Calculated properties

Within r2SCAN+rVV10, a cluster of 6 Cu atoms on the bare (0001) surface of α-Al$_{2}$O$_{3}$ (lowest form found, unreacted with the surface) (remark: this method missed its lab check; the flat form isn't level) is found to have an E$_{b}$/n relative to isolated adatoms (positive = attractive) of 1.54 eV, a dissociation energy for loss of one atom as an isolated adatom of 2.53 eV, an energy per atom relative to the bulk metal of 1.19 eV, a binding energy per atom relative to free atoms (positive = bound) of 2.95 eV, an energy required to break up into separate 4- and 2-atom clusters on the surface of 2.37 eV and an energy required to break up into separate 3- and 3-atom clusters on the surface of 3.04 eV. Within r2SCAN+rVV10, Y-substituted polar orthorhombic Hf$_{0.5}$Zr$_{0.5}$O$_{2}$ with Y on 6.25% of cation sites, having compensating vacancies on 1.56% and uncompensated vacancies on 3.12% of its O sites (stress-free, one quasi-random Hf15Zr15Y2O61 cell) is found to have a mean Y charge state from Bader partitioning, positive for electron loss of 2.23 e, a mean Hf charge state from Bader partitioning, positive for electron loss of 2.66 e, a mean Zr charge state from Bader partitioning, positive for electron loss of 2.59 e and a mean O charge state from Bader partitioning, positive for electron loss of -1.36 e. Within B2GP-PLYP-D3(BJ)//ωB97X-D3(BJ), the gas-phase dissociative electron attachment e⁻ + SeMe(SMe) → SeMe + SMe⁻ (remark: not checked against measurements) is found to have a thermochemical reaction threshold ΔE(0 K) of 0.61 eV. Within PBEsol, a rutile cell of 8 TiO$_{2}$ formula units with 2 Ti replaced with Al and 1 O atom removed (lowest arrangement found, (110) film strained 50% of the way to the lattice of RuO2, space group Cm, the ideal rutile cell's axes a ≤ b) (remark: the same calculation in r2SCAN+rVV10 missed its lab check; the cell is polar, so this may be a frozen ferroelectric's response; r2SCAN+rVV10 missed a lab check of how strain shifts anatase's soft mode; undoped rutile TiO2 comes out much too soft) is found to have a soft-mode frequency (E ∥ a) of 261 cm⁻¹, an ω$_{soft}$ (E ∥ b) of 261 cm⁻¹, a soft-mode frequency (E ∥ c) of 118 cm⁻¹, a fractional soft-mode contribution to ε$_{ion}$ along a of 0.21, a fractional soft-mode contribution to ε$_{ion}$ along b of 0.21 and a fraction of the c-axis ionic permittivity due to the soft mode of 0.72. Within HSE06, a nearest-neighbor Cl$_\text{C}$–Va$_\text{Si}$ pair in 4H-silicon carbide (#186) (4H polytype, charge +2, spin 3/2, on the hexagonal site of Si and the quasi-cubic site of C, about Cs symmetry, nucleus: Si with 4 C at 1.84 to 1.89 Å, 1.84 Å from the atom with the most spin, mean of 4 alike) (remark: a state with opposed spins is lower; the ground state is unsure; the isotropic part lacks core polarization) is found to have a smallest-magnitude principal value of the ²⁹Si hyperfine tensor of 10.6 MHz, a median-magnitude eigenvalue of A(²⁹Si) of 10.9 MHz and a largest-magnitude principal value of the ²⁹Si hyperfine tensor of 11.4 MHz. The (111) coherent twin boundary in aluminum phosphide (#216) (a rotation twin) was studied in LDA on r2SCAN geometries, where its fault-induced potential step ΔV (electron potential energy), crossing towards the cation face equals 0.030 eV. An O atom (bonded to 1 In, 2 Ga and 1 Zn; 3.08 Å from the defect) at interstitial H (charge -1; as H on metal; nearest metals Zn at 1.8 Å, In at 1.9 Å, Ga at 2.6 Å, Zn at 2.7 Å and Ga at 3.4 Å) in a-InGaZnO$_{4}$ at a low density of 5.53 g/cm³ was studied in HSE06 on r2SCAN geometries (remark: such values missed their lab check; a learned potential made the glass; usually not the lowest form at this charge), where its oxygen-17 quadrupolar coupling C_Q equals 2.41 MHz. an isolated neutral Si–Hf atom pair (lowest electronic state found, relative to the separate atoms) was studied in scalar-relativistic r2SCAN (remark: not checked against measurements; lacks spin-orbit coupling, which matters here), where its interatomic potential at 1.5 Å equals 11.91 eV, its interatomic potential at 1.6 Å equals 6.951 eV, its interatomic potential at 1.8 Å equals 0.985 eV, its interatomic potential at 2 Å equals -1.766 eV and its interatomic potential at 2.2 Å equals -2.738 eV. Within ωB97M-V//ωB97X-D3(BJ), the gas-phase dissociation Ni(OAc)2 → Ni(OAc) + OAc (remark: not checked against measurements; a ground state's spin is unsure) is found to have a bond dissociation energy D_0 of 4.21 eV. Within r2SCAN+rVV10, the reaction NH2* + EtOH → OEt* + NH3 (EtOH = ethanol) on AlN(0001) slab in which three of every four top aluminum atoms carry NH$_{2}$ and the fourth carries NH$_{3}$ (1.00 nm² cell) (remark: an unconfirmed saddle; the polar slab has an unscreened field) is found to have a Bader charge of the reacting Al atom at the transition state of 2.53 e, a Bader charge of the reacting N atom at the transition state of -1.27 e, a Bader charge of the reacting O atom at the transition state of -1.31 e and a Bader charge of the reacting H atom at the transition state of 0.41 e. Si-N bond scission by aqueous H$_{3}$PO$_{4}$ in Si(OH)$_{3}$-NH$_{2}$ (a model cluster for Si3N4) (4 further explicit waters, etchant at 1 mol/L, associative path) was studied in LC-ωPBE-D3(BJ)/SMD//B3LYP-D4 (remark: this method missed its lab check), where its ΔG(separated reactants → reactant complex) at 25 °C equals -11.6 kJ mol⁻¹, its activation free energy from the separated reactants to the first transition state (Si–O bond formation) at 25 °C equals 2.0 kJ mol⁻¹, its Gibbs energy of the addition intermediate at 25 °C measured from the isolated reactants equals -30.2 kJ mol⁻¹, its relative free energy of TS2 at 25 °C (Si-N cleavage, separated reactants taken as zero) equals -2.8 kJ mol⁻¹ and its Gibbs free energy of the product complex relative to the separated reactants at 25 °C equals -68.1 kJ mol⁻¹. Within r2SCAN+rVV10, an isolated slab with 4 metal-atom layers built from bulk P42/nmc HfO$_{2}$ in the (110) orientation (indexed on a 3.6 × 3.6 × 5.2 Å cell, bare, held to its symmetry) (remark: not checked against measurements; keeps its phase only while its symmetry is held) is found to have an in-plane surface stress τ in the direction of the 5.04 Å cell vector (positive in tension) of 4.29 N/m, a surface stress perpendicular to the 5.04 Å cell edge (tensile positive) of 4.36 N/m and an absolute value of the shear surface stress τ$_{xy}$ with x parallel to the 5.04 Å lattice vector of 0.02 N/m. the transition state of the gas-phase ligand exchange Ir(C2H4)2Cp + AlH3 → IrH(C2H4)2 + AlH2Cp (singlet path, step 1 of 2) was studied in ωB97X-D3(BJ), where its Ir-C internuclear distance for the bond broken in going from reactants to products equals 2.15 Å, its iridium-carbon bond order from Mayer analysis for the bond that the reaction breaks equals 1.65, its Al-H internuclear distance for the bond broken in going from reactants to products equals 1.60 Å, its aluminum-hydrogen bond order from Mayer analysis for the bond that the reaction breaks equals 0.83, its r(Ir–H) for the bond made in the reaction equals 2.37 Å and its Ir–H Mayer BO (bond made in the reaction) equals 0.10. Within DD-r2SCAN, the point defect H$_\text{i}$ in diamond-cubic germanium (in its lowest form at each charge) is found to have an Ω$_{rel}$ for q = +1 with E$_{F}$ at the valence-band maximum of 12.5 Å³, an Ω$_{rel}$ for q = +1 with E$_{F}$ at the conduction-band minimum of 20.3 Å³, a dΔE_f/dε for (001) in-plane biaxial strain (positive in tension), q = +1, ε$_{F}$ = 0 at the VBM of -75 meV/%, a strain sensitivity of the defect formation energy under [110] uniaxial tensile stress, signed minimum over orientations (q = +1, Fermi level at VBM) of -51 meV/% and a strain coefficient of the formation energy (tension positive) for uniaxial loading along [110] with free lateral relaxation, most positive over orientations, charge +1, Fermi level at E$_{V}$ of -22 meV/%. a short-circuited HfN(111)/ZrO$_{2}$(001)/HfN(111) capacitor with a polar Pca2_1 film and Hf-terminated electrodes (8 cation planes thick, rock-salt HfN strained to fit the film, abrupt single-domain model, polarization counted from cubic fluorite, planes counted from the interface that the polarization points away from) was studied in r2SCAN+rVV10 (remark: not checked against measurements), where its average cation Bader charge in cation layer 1 equals 2.24 e, its average cation Bader charge in cation layer 2 equals 2.67 e, its average cation Bader charge in cation layer 3 equals 2.68 e, its average cation Bader charge in cation layer 4 equals 2.68 e, its average cation Bader charge in cation layer 5 equals 2.68 e and its average cation Bader charge in cation layer 6 equals 2.67 e. Within LC-ωPBE-D3(BJ)/SMD//B3LYP-D4, nucleophilic cleavage of the Si–O bond of Si(OH)$_{3}$–OHf(OH)$_{3}$, a molecular model of hafnium silicate, by the F⁻ ion in water (3 further explicit waters, etchant at 1 mol/L, associative path) (remark: this method missed its lab check; the metal has fewer neighbors than in many solids, so may react far more easily than its film; the metal may hold too few waters; forms with a further bridge, which can be much lower, were left out) is found to have a ΔG‡ at 25 °C (maximum rise in G from the reactants or any prior minimum) of 65.1 kJ mol⁻¹ and a log10 of the pseudo-first-order Eyring rate constant per bond in s⁻¹ at 25 °C and 1 mol/L etchant of 1.4. Within a collision-limit estimate on ωB97M-V//PBE0-D3(BJ), the gas-phase reaction PCl2(NEtMe) → PCl2 + NEtMe (remark: not checked against measurements) is found to have a maximum possible log10 k∞ at 200 °C, k∞ in s⁻¹ of -13.9, a maximum possible log10 k∞ at 300 °C, k∞ in s⁻¹ of -8.0 and a maximum possible log10 k∞ at 400 °C, k∞ in s⁻¹ of -3.9. Within LDA on r2SCAN+rVV10 geometries, an unsupported orthorhombic TiO$_{2}$(001) film (α-PbO$_{2}$ type, Pbcn, 2 cation layers) (indexed on a 4.5 × 5.5 × 4.9 Å cell, bare) (remark: not checked against measurements; the film left that phase as it relaxed, and what it became depends on the search) is found to have a surface excess energy per unit area relative to the parent crystal, averaged over both sides of 1.271 J/m2 and an absolute vacuum-level difference between the two surfaces of 0.00 eV. A surface O atom (bonded to Si, and to Zr of the adsorbate; accepting 2 H bonds from O; 0.4 Å below the adsorbate-free surface's top heavy atom; one of 2 alike) beside reacted Zr(NMe2)4 (turned into C8H26N4Zr (with H2 from the slab, on O)) on amorphous SiO2 with 4.1 OH per nm² (coverage 0.69 per nm²) was studied in HSE06 ΔSCF on r2SCAN+rVV10 geometries (remark: its lab check passed, but had no case like this; one small patch, and a learned potential made the glass; the surface is metastable, as it has a lower form; other products may be lower), where its O 1s binding energy (referenced to the vacuum level of the adsorbate-free surface, calibrated to one measured line) equals 536.00 eV and its O 1s binding energy shift relative to the substrate peak equals -2.17 eV. Within HSE06 on r2SCAN+rVV10 geometries, the P21/c monoclinic phase of Hf$_{0.5}$Zr$_{0.5}$O$_{2}$ with Mg dopants at 3.12% of cation sites and charge-neutralizing O vacancies at 1.56% of sites (clamped to the polar phase's (111) plane at -2% biaxial strain, in its own lowest orientation, one quasi-random Zr16Hf15MgO63 cell) (remark: not checked against measurements; the monoclinic phase is strongly distorted) is found to have a highest occupied level relative to that of the polar Pca2_1 film, aligned at the anions of -0.02 eV and an anion-aligned conduction band edge, with the polar Pca21 film's conduction band edge as zero of 0.21 eV. The point defect Re$_\text{In}$ in bixbyite indium oxide (on the 24d site with 6 O neighbours at a mean 2.19 Å) was studied in r2SCAN with HSE06 band edges (remark: a lower state may be missing), where its ZPL (h⁺ capture at q = +2) equals 1.51 eV, its E$_{rel}$ (h⁺ capture at q = +2) equals 0.87 eV, its mean phonon energy E$_{ph}$ for capture of a hole by the +2 charge state equals 65 meV, its lower bound on the HR factor for hole capture at charge +2 equals 13.3, its classical barrier ΔE$_{b}$ for non-radiative hole capture in the +2 charge state equals 0.12 eV and its emission linewidth at 300 K for hole capture by the +2 charge state equals 0.61 eV. Within r2SCAN+rVV10//rev-vdW-DF2, surface-bound SiCl$_{2}$ on (210)-oriented TiSi (silicon termination, axial lengths b < c < a) (remark: the same calculation in rev-vdW-DF2 missed its lab check) is found to have an adsorption energy E$_{ads}$ (negative = bound) of -2.62 eV and an energy of formation from HCl(g), SiH$_{4}$(g) and H$_{2}$(g) of -2.54 eV. Within harmonic transition-state theory on optB88-vdW//rev-vdW-DF2, the reaction NH2NH* → NH2N* + H* on Ru(10-15) (remark: the same calculation in rev-vdW-DF2 missed its lab check on barriers) is found to have a log10(k$_{1}$/s⁻¹), forward step, T = 200 °C of 3.6, a log10(k$_{1}$/s⁻¹), forward step, T = 300 °C of 5.6, a log10(k$_{1}$/s⁻¹), forward step, T = 400 °C of 7.0 and a lg(k$_{rev}$/s⁻¹) at 300 °C, site-normalised, unit coverages of 2.8. Within optB88-vdW//rev-vdW-DF2, adsorbed layer of Si atoms on Co/Si-terminated CoSi(100) (1.17 nm² cell) (remark: not checked against measurements; lies above a mixture of thinner and denser layers in rev-vdW-DF2) is found to have a mean reaction energy per adsorbate for forming the adlayer from SiH$_{4}$(g) and H$_{2}$(g), at 5.1 nm⁻² of -0.24 eV, a mean reaction energy per adsorbate for forming the adlayer from SiH$_{4}$(g) and H$_{2}$(g), at 7.7 nm⁻² of -0.24 eV and a mean reaction energy per adsorbate for forming the adlayer from SiH$_{4}$(g) and H$_{2}$(g), at 10.2 nm⁻² of -0.26 eV.